DFT results

| formula | symmetry | system | method | remark | result |
|---|---|---|---|---|---|
| Os₂Al₃ | I4/mmm | Os excess of 0.2 at.% | RPBE + dilute-defect thermodynamics | the same calculation in r2SCAN missed its lab check on diffusion in compounds; a lower path may exist; uses lower magnetic states in which it wasn't relaxed | Q_eff ∥ c (300 °C, Al antisite-vacancy pair, formation + migration) 7.36 eV; Q_eff ∥ c (300 °C, Os antisite-vacancy pair, formation + migration) 3.77 eV; effective diffusion activation energy parallel to c at 300 °C, divacancy mechanism, including formation and migration terms 6.82 eV; effective diffusion activation energy, interstitial Al, c direction, 300 °C, including formation and migration contributions 7.19 eV; effective diffusion activation energy, interstitial Os, c direction, 300 °C, including formation and migration contributions 6.27 eV |
| Al₂Ti | Cmmm | Al content 0.2 at.% above stoichiometry, b axis longer than a | r2SCAN + dilute-defect thermodynamics | this method missed its lab check on diffusion in compounds; uses lower magnetic states in which it wasn't relaxed | Q_eff ∥ c (300 °C, Al antisite-vacancy pair, formation + migration) 3.59 eV; Q_eff ∥ c (300 °C, Ti antisite-vacancy pair, formation + migration) 5.76 eV |
| Ni2Al3 | P-3m1 | 0.2 at.% excess Ni | PBEsol + dilute-defect thermodynamics | the same calculation in r2SCAN missed its lab check on diffusion in compounds; a lower path may exist | effective activation energy for diffusion in the basal plane via the Al antisite-vacancy pair at 300 °C (formation + migration) 4.61 eV; effective activation energy for diffusion in the basal plane via the Ni antisite-vacancy pair at 300 °C (formation + migration) 5.28 eV; effective Ea of diffusion by the divacancy mechanism at 300 °C, basal plane, sum of formation and migration energies 4.67 eV |
| CuAl | C2/m | 0.2 at.% excess Cu, monoclinic angle β = 125° | PBEsol + dilute-defect thermodynamics | the same calculation in r2SCAN missed its lab check on diffusion in compounds; a lower path may exist | Q_eff ∥ a (300 °C, Al antisite-vacancy pair, formation + migration) 2.84 eV; Q_eff ∥ a (300 °C, Cu antisite-vacancy pair, formation + migration) 2.31 eV |
| Cu₃Al | Pmmn | Cu content 0.2 at.% above stoichiometry, b axis longer than a | PBEsol + dilute-defect thermodynamics | the same calculation in r2SCAN missed its lab check on diffusion in compounds; a lower path may exist | Q_eff ∥ b (300 °C, Al antisite-vacancy pair, formation + migration) 2.66 eV; Q2V,eff (∥ b, 300 °C), E_f,2V + Em,2V 3.31 eV |